When Mo(CO)6 on clean Cu(111) (molecular adsorption, coverage 1.14 nm⁻²) is calculated with r2SCAN+rVV10 (remark: at best metastable, as a reacted form is lower in r2SCAN+rVV10), the shortest nonbonded O···Cu distance between adsorbate O and surface Cu is 2.99 Å.